Simulation summary

We ran optB88-vdW on a S3SeSnTi(110) slab (Imm2, orthorhombic) (10.1 Å film) and found that its CBM depth below vacuum is 5.34 eV.
When a Cl2I4Rb2Zr(001) slab (C2/m, monoclinic) (12.8 Å film) is calculated with MS0, the CBM depth below vacuum is 3.43 eV.
When an ordered Mg0.5Hg0.5Se(110) slab (I-42d, tetragonal) (10.6 Å film) is calculated with r²SCAN, the CBM depth below vacuum is 4.27 eV.
When the (100) surface of LiCl2 (P-1) (14.0 Å film) is calculated with HSE06, the CBM depth below vacuum is 3.80 eV.
When a BeMgTe3Zn(11-20) slab (P3m1, trigonal) (8.5 Å film) is calculated with r²SCAN, the CBM depth below vacuum is 3.03 eV.
When an ordered SrS0.2Se0.8(100) slab (I4/mmm, tetragonal) (8.7 Å film) is calculated with r²SCAN, the CBM depth below vacuum is 1.86 eV.
We ran HSE06 on an ordered Ga0.4Al0.6Sb(100) slab (I-4m2, tetragonal) (6.5 Å film) and found that its CBM depth below vacuum is 4.64 eV.
We ran r2SCAN+D3(BJ)-ATM on the (101) surface of MgIn2Po4 (I-42m) (11.4 Å film) and found that its CBM depth below vacuum is 4.22 eV.
When the (110) surface of RbKS (Pnma) (10.6 Å film) is calculated with HSE06, the CBM depth below vacuum is 1.13 eV.
We ran r2SCAN+D3(BJ) on an As2CsNaPt(100) slab (Cmcm, orthorhombic) (6.8 Å film) and found that its CBM depth below vacuum is 0.75 eV.
We ran BEEF-vdW on a (11-20) thin film of BiSbSnZn (about 9 Å thick (on the ordered crystal's own axes), with P for the outermost Bi) and found that its CBM depth below vacuum is 4.62 eV.
We ran LDA on the (010) surface of CsPdTe (C2/m) (6.9 Å film) and found that its CBM depth below vacuum is 3.32 eV.